Simulation summary

Formula; Symmetry; System; Theory; Remark; Substitution energy [eV]
AlIn2N3; P3m1; O(N) center (site 6 of 6), 1 in 18; PBEsol+D3(BJ); doubtful: it includes the strain energy of another functional's geometry; -1.36
CaSb2; P2_1/m; Ge(Sb) center (6-fold site), 1 in 16; PET-OMat-S (machine-learned potential); -; 0.26